Simulation summary

Crystal & Symmetry & Case & Method & Result \\
\hline
Cu5Sn2S7 & C2 & 119Sn Mössbauer parameters & DFT-r2SCAN & δ(Sn) relative to CaSnO3 or SnO2 1.72 mm/s; Sn Mössbauer ΔE_Q -0.76 mm/s; Sn-site V_zz 9.14 ×10²¹ V/m²; quadrupole asymmetry parameter for tin 0.05 \\
Ni2SnSe3 & R-3m & 119Sn Mössbauer spectrum & r2SCAN+rVV10 & δ(Sn) relative to CaSnO3 or SnO2 3.20 mm/s; Sn Mössbauer ΔE_Q 0.72 mm/s; Sn-site V_zz -8.70 ×10²¹ V/m²; quadrupole asymmetry parameter for tin 0.00 \\
In3Sn2 & Immm & 119Sn Mössbauer parameters & DFT-r2SCAN & δ(Sn) relative to CaSnO3 or SnO2 2.85 mm/s; Sn Mössbauer ΔE_Q -0.33 mm/s; Sn-site V_zz 4.00 ×10²¹ V/m²; quadrupole asymmetry parameter for tin 0.07 \\
ordered La4Sn0.5Ge2.5 & I-4 & 119Sn Mössbauer parameters & DFT-r2SCAN & δ(Sn) relative to CaSnO3 or SnO2 1.94 mm/s; Sn Mössbauer ΔE_Q -0.42 mm/s; Sn-site V_zz 5.05 ×10²¹ V/m²; quadrupole asymmetry parameter for tin 0.00 \\
stannite copper manganese tin sulfide & I-42m & 119Sn Mössbauer parameters & DFT-r2SCAN & δ(Sn) relative to CaSnO3 or SnO2 1.63 mm/s; Sn Mössbauer ΔE_Q -0.01 mm/s; Sn-site V_zz 0.085 ×10²¹ V/m²; quadrupole asymmetry parameter for tin 0.82 \\
Ba3Sn2Sb4 & C2/m & 119Sn Mössbauer spectrum & r2SCAN+rVV10 & δ(Sn) relative to CaSnO3 or SnO2 2.87 mm/s; Sn Mössbauer ΔE_Q 0.69 mm/s; Sn-site V_zz -8.22 ×10²¹ V/m²; quadrupole asymmetry parameter for tin 0.25 \\
BaPdSn2 & R-3m & 119Sn Mössbauer spectrum & DFT-r2SCAN & δ(Sn) relative to CaSnO3 or SnO2 2.02 mm/s; Sn Mössbauer ΔE_Q 0.16 mm/s; Sn-site V_zz -1.90 ×10²¹ V/m²; quadrupole asymmetry parameter for tin 0.00 \\
Y3SnN2 & P6_3/mmc & 119Sn Mössbauer parameters & DFT-r2SCAN & δ(Sn) relative to CaSnO3 or SnO2 2.19 mm/s; Sn Mössbauer ΔE_Q 2.92 mm/s; Sn-site V_zz -35.2 ×10²¹ V/m²; quadrupole asymmetry parameter for tin 0.00 \\
YRhSn2 & Cmcm & 119Sn Mössbauer parameters & DFT-r2SCAN & δ(Sn) relative to CaSnO3 or SnO2 1.81 mm/s; Sn Mössbauer ΔE_Q -1.26 mm/s; Sn-site V_zz 14.5 ×10²¹ V/m²; quadrupole asymmetry parameter for tin 0.57 \\
BiNi2SnO6 & R3 & 119Sn Mössbauer parameters & DFT-r2SCAN & δ(Sn) relative to CaSnO3 or SnO2 0.34 mm/s; Sn Mössbauer ΔE_Q -0.32 mm/s; Sn-site V_zz 3.92 ×10²¹ V/m²; quadrupole asymmetry parameter for tin 0.00 \\
CdSnBi2 & Fm-3m & 119Sn Mössbauer parameters & r2SCAN+rVV10 & δ(Sn) relative to CaSnO3 or SnO2 3.10 mm/s; Sn Mössbauer ΔE_Q 0.00 mm/s \\
rubidium hexabromostannate & I4/m & 119Sn Mössbauer parameters & r2SCAN+rVV10 & δ(Sn) relative to CaSnO3 or SnO2 1.03 mm/s; Sn Mössbauer ΔE_Q -0.03 mm/s; Sn-site V_zz 0.34 ×10²¹ V/m²; quadrupole asymmetry parameter for tin 0.00 \\